Computed values

With r2SCAN+U+rVV10, we obtain for Rb2NiBr5 in I4mm a Ni atomic magnetic moment μ(Ni) of 1.28 μB. With r2SCAN, we obtain for CeTh5S6 in C2/m a Ce atomic magnetic moment μ(Ce) of 0.92 μB. Calculations on La2ScAu2 intermetallic in P4/mbm with r2SCAN yield a Sc atomic magnetic moment μ(Sc) of 0.06 μB. With r2SCAN, we obtain for CoRh2 intermetallic in P4/nmm a Co atomic magnetic moment μ(Co) of 2.12 μB.